First-principles data

DFT (PBEsol) gives the (010) surface of SnSi2Ge3 [Imm2] (6.1 Å film, hydrogen-capped) an E_surf with the bulk solid and H2 molecules as reference states of 0.265 J/m².

r2SCAN+rVV10 predicts that the (010) surface of SnSi5 [Imm2] (17.8 Å film, hydrogen-capped) (remark: doubtful: it includes the strain energy of another functional's geometry) has an E_surf with the bulk solid and H2 molecules as reference states of 0.262 J/m².

PBEsol+D3 predicts that the (10-11) facet of lonsdaleite (C) [P63/mmc] (H-terminated 6.8 Å slab) (remark: doubtful: it includes the strain energy of another functional's geometry) has an E_surf with the bulk solid and H2 molecules as reference states of -0.878 J/m².

DFT (PBEsol) gives the (11-20) surface of SnSiGe2 [R3m] (6.2 Å film, hydrogen-capped) an E_surf with the bulk solid and H2 molecules as reference states of 0.246 J/m².

DFT (PBEsol) predicts that a Sn2SiGe3(11-20) slab [P3m1] (H-terminated 6.3 Å slab) has an E_surf with the bulk solid and H2 molecules as reference states of 0.291 J/m².

DFT-LDA predicts that a 3C-SiC(110) slab (H-terminated 13.9 Å slab) (remark: doubtful: it includes the strain energy of another functional's geometry) has an E_surf with the bulk solid and H2 molecules as reference states of -0.400 J/m².

PET-MAD-S 1.6 (machine-learned potential) gives a diamond-cubic Ge(001) slab (H-terminated 15.6 Å slab) an E_surf with the bulk solid and H2 molecules as reference states of 0.723 J/m².

PET-OMat-S (machine-learned potential) gives a diamond cubic Si(110) slab [Fd-3m] (H-terminated 13.6 Å slab) an E_surf with the bulk solid and H2 molecules as reference states of 0.087 J/m².

DFT (PBE) gives a Si3GeSn2(11-20) slab [P3m1] (H-terminated 4.2 Å slab) an E_surf with the bulk solid and H2 molecules as reference states of 0.183 J/m².

DFT (PBE) gives an ordered Si0.5Ge0.5(0001) slab [P-6m2] (H-terminated 19.4 Å slab) (remark: doubtful: it includes the strain energy of another functional's geometry) an E_surf with the bulk solid and H2 molecules as reference states of 0.269 J/m².

RPBE gives the (100) surface of Ge2Si [Pmn21] (3.9 Å film, hydrogen-capped) (remark: doubtful: it includes the strain energy of another functional's geometry) an E_surf with the bulk solid and H2 molecules as reference states of 0.247 J/m².

PET-OMAD-S (machine-learned potential) gives a GeSi5(100) slab [Imm2] (H-terminated 7.8 Å slab) an E_surf with the bulk solid and H2 molecules as reference states of 0.168 J/m².